| Compound | Symmetry | System | Theory | Remark | Result |
|---|---|---|---|---|---|
| adsorbed CH2CHC(O)CHCCHC on Rh(111) | - | - | r2SCAN+rVV10//rev-vdW-DF2 | the same calculation in rev-vdW-DF2 missed its lab check; the slab's lower magnetic state isn't used | formation energy (gas-phase references: CH4, H2O, H2) 7.42 eV |
| gas-phase dissociation ZrF4(NCMe)⁻ → ZrF3(NCMe)⁻ (rearranged) + F | - | NCMe: acetonitrile | ωB97M-V//ωB97X-D3(BJ) | not checked against measurements | dissociation energy at 0 K 4.86 eV |
| W(110) (clean surface) | - | reaction SiH3(nBu) → SiH2(nBu)* + H* (SiH3(nBu) = butylsilane), 10 Pa gas pressure, 1.13 nm² cell | transition-state theory on optB88-vdW//r2SCAN+rVV10 | r2SCAN+rVV10 missed its lab check on sticking probabilities; an upper limit; no saddle was found | lg of the reactive collision probability at the surface at 250 °C 0.0 |
| amorphous SiO2 surface with 4.1 OH groups per nm² | - | band of the rock of CH3 bonded to N (mixed with the antisymmetric deformation of CH3 bonded to N; the highest in wavenumber of 3 such; 2 modes per cell) at the reacting site before the step O-H* + O-Hf(C5H5)(NMe2)2* → (O)2Hf(C5H5)(NMe2)* + HNMe2 (earlier: HfCp(NMe2)3 binds at O-H and loses NMe2 as HNMe2), A_cell = 1.5 nm² | r2SCAN+rVV10 | one small patch, and a learned potential made the glass | contribution of the assigned motion to the band 65 % |
| reaction Ru(PhEt)(chd)* → Ru(chd)* + PhEt* on Ru(10-15) | - | PhEt: ethylbenzene, chd: 1,3-cyclohexadiene | rev-vdW-DF2 | this method puts whole depositions too far uphill; a bond is so stretched that an adsorbate may be little more than its pieces | reaction energy relative to isolated adsorbed species, without coadsorbate interactions -0.61 eV |
| an isolated pair of neutral K and Fe atoms | - | lowest electronic state found, spin-unrestricted | scalar-relativistic r2SCAN | - | Nα − Nβ at R = 1.1 Å 1; Nα − Nβ at R = 1.2 Å 1; Nα − Nβ at R = 1.3 Å 1; Nα − Nβ at R = 1.4 Å 1; Nα − Nβ at R = 1.5 Å 1; Nα − Nβ at R = 1.6 Å 1 |
| HfZrO4 | P-1 | arsenic substitutional on oxygen (AsO), ordered alloy, Wyckoff position 2i with 1 Hf, 2 Zr and 1 O neighbors at an average distance of 2.20 Å | r2SCAN | - | QTAIM charge of the As atom with the defect in the +5 charge state 1.67 e; QTAIM charge of the As atom with the defect in the +3 charge state 0.63 e; QTAIM charge of the As atom with the defect in the +1 charge state -0.35 e; QTAIM charge of the As atom with the defect in the -1 charge state -1.27 e |
| diamond-cubic Ge | Fd-3m | zinc at an interstitial site (Zn(i)) | r2SCAN with HSE06 band edges | an unsure finite-size correction; a lower state may be missing; spin-orbit coupling matters here, and is left out; this method missed its lab check | (+1/0) defect level above the top of the valence band 0.37 eV; (+1/0) defect level below the bottom of the conduction band 0.39 eV |
| •Si≡O3 defect near the SiO2/Si(110) interface | - | d_int = 4.3 Å (in a-SiO2, from interface #2) | HISS | one site in one model; one charge is only metastable; the same calculation in HSE06 missed its lab check | ε(0/-1) − E_VBM, Si 2.40 eV |
| rutile TiO2 | P4_2/mnm | hydrogen at an interstitial site (H(i)), charge state +1, Cs symmetry | RPBE at r2SCAN's lattice | the perfect host has unstable modes in r2SCAN | H–O bond length at the defect 0.983 Å; H...O separation between the hydrogen of the defect and the closest acceptor it points towards 2.069 Å |
| AlMe2Cl adsorbed on GaN(10-10), with one NH2 on each top Ga and one H on each top N | - | associative (non-dissociative) adsorption at 1.01 nm⁻² | r2SCAN+rVV10 | not checked against measurements | E_ads (vs. ½ [AlMe2Cl]2) -1.27 eV |
| Si(100)-(2×1), with one H on each dimer atom | - | reaction Si-H* + HfCpCl3 → Si-Cl* + HfH(C5H5)Cl2 (HfCpCl3 = trichloro(cyclopentadienyl)hafnium), 1.18 nm² cell | r2SCAN+rVV10 | this method missed its lab check on barriers | energy barrier with respect to the adsorbed state 1.20 eV; TS energy relative to separated reactants 0.73 eV |
| C | Fd-3m | aluminum-arsenic pair (AlC–AsC), most favourable atomic arrangement for each defect charge | DD-r2SCAN | the pair may not be bound | V_rel (q = +1, EF = VBM) 18.6 Å³; relaxation volume of the defect with charge +1, electron chemical potential at the CBM 19.5 Å³; biaxial strain coefficient of the formation energy ((001) plane, tensile strain positive) in charge state +1, Fermi energy at the valence-band maximum -972 meV/%; strain derivative of the defect formation energy for uniaxial stress along [110] (tensile strain positive), charge state +1, EF at the VBM, minimum over defect orientations -602 meV/%; max. dE_f/dε over orientations (uniaxial stress ∥ [110], tensile ε > 0, q = +1, EF = E_VBM) -360 meV/% |
| gas-phase electron-impact dissociative ionization e + Mo(CO)4(NH3) → Mo(CO)3(NH3)⁺ + CO + 2e | - | - | ωB97M-V//ωB97X-D3(BJ) | not checked against measurements; far from the other functionals | thermochemical reaction threshold ΔE(0 K) 8.34 eV |
| freestanding (001)-oriented tetragonal HfO2 (P42/nmc) thin film with a thickness of 2 cation layers | - | indexing cell: 3.6 × 3.6 × 5.2 Å, adsorbates: none, symmetry: constrained | LDA on r2SCAN+rVV10 geometries | not checked against measurements | total energy of the corresponding bulk phase relative to the bulk m-phase (P21/c) 114.6 meV per cation |
| bare Cu2O(111) | - | ordered monolayer of the phosphonic acid C6H7O3P (R-PO(OH)2 → RPO3H* + H*, R = phenyl, H* on a surface anion), 4.84 molecules per nm², 3 per cell | rev-vdW-DF2 | this kind of calculation missed its lab check; a non-stoichiometric surface may be more stable; not every molecule is bonded to the surface; protons moved, so the layer isn't quite the equation's product; includes a rearrangement of the surface | molecular layer thickness, taken as the vertical distance from the uncoated surface's top atom to the layer's top atom, H not counted 6.9 Å |
| bare TiN(100) slab | - | reaction [C5H4N]* + Ru(dmbd)(CO)3 → [C5H4N]Ru(dmbd)(CO)2* + CO (Ru(dmbd)(CO)3 = tricarbonyl(2,3-dimethylbutadiene)ruthenium) at a full inhibitor layer of pyridine (bound by pyridine → C5H4N* + ½ H2; 4.5 per nm²), less one molecule per cell,, slab cell with a surface area of 1.78 nm² | rev-vdW-DF2//r2SCAN+rVV10 | not checked against measurements; from a constrained structure, not a true saddle; its electronic state is in doubt | energy barrier with respect to the adsorbed state 4.30 eV |
| beta-Ga2O3 | - | phosphorus substitutional on oxygen (PO), O site (CN = 3, 2 tetrahedral Ga neighbors), Q = -1, P off-site after relaxation, w/o free-carrier scattering, defect conc. 1E20/cm3 | HSE06 (partly with r2SCAN force constants) + T-matrix and Boltzmann transport | the same calculation in r2SCAN missed its lab check on dopants that give free carriers; the defect's scattering is probably a little low | ⟨τph-def⁻¹⟩ at 1.5 THz (IFC perturbation only) 12 ns⁻¹; ⟨τph-def⁻¹⟩ at 2 THz (IFC perturbation only) 77 ns⁻¹; ⟨τph-def⁻¹⟩ at 3 THz (IFC perturbation only) 120 ns⁻¹; ⟨τph-def⁻¹⟩ at 4 THz (IFC perturbation only) 110 ns⁻¹; ⟨τph-def⁻¹⟩ at 6 THz (IFC perturbation only) 97 ns⁻¹ |
| missing O atom with 2 H atoms added, near the boundary of amorphous Al2O3 on amorphous InGaZnO4 | - | d_int = 5.1 Å (in a-Al2O3, from interface #2) | HSE06 | one site in one model | net spin magnetic moment in charge state +2 0.00 μB |
| HgPt2Se3 | P-3m1 | cell and coordinates from the r²SCAN meta-GGA | r2SCAN+SOC + Boltzmann transport with a constant relaxation time | the same calculation in r2SCAN missed its lab check on Hall coefficients for a constant mean free path | weak-field ordinary Hall coefficient at 295 K with the magnetic field along the a axis -104 ×10⁻¹⁰ m³/C; normal Hall coefficient at 295 K in a weak magnetic field parallel to c (negative for n-type conduction) -99.9 ×10⁻¹⁰ m³/C; ordinary RH at 295 K (low-field limit, directional average, negative if electron-like) -103 ×10⁻¹⁰ m³/C |
| single-atom Zr on a suspended graphene sheet with a 4N-substituted divacancy rim | - | - | HSE06+rVV10 on r2SCAN+rVV10 geometries | not checked against measurements; leaving the opening costs more | barrier to cross the sheet from its landing position 1.42 eV |
| β-Si3N4(0001) with NH2 and NH coverages of 6.0 and 6.0 nm⁻² | - | band of the antisymmetric N-H stretch of hydrogen-bonded NH2 bonded to Si (one mode per cell) at the reacting site after the step N-H* + MoCl5 → N-MoCl4* + HCl, A_cell = 1.5 nm² | r2SCAN+rVV10 | such values missed their lab check in r2SCAN+rVV10; the product may have lower forms; rough for a hydrogen-bonded group | Morse estimate of the anharmonic vibrational wave number 3396 cm⁻¹ |
| asymmetric 46.8° grain boundary (1 -12 8)/(14 -3 2) (Σ19) in fcc Cu | - | - | r2SCAN | - | radius of the largest empty sphere, measured to the nearest nucleus 1.94 Å |
| an extra Mg atom in organosilicate glass (SiCOH) with one methyl group to each Si | - | charge 0, mean over cells' lowest sites | HSE06 on r2SCAN geometries | not checked against measurements; the glass is a bond-switching model | incorporation energy relative to an isolated Mg atom -0.32 eV |